DFT results

compound; symmetry; system; method; energy of substitution [eV]
tetragonal Ti-Ag compound Ti2Ag; I4/mmm; Mg_Ag, 1 in 9; PET-OMAD-S (machine-learned potential); 0.28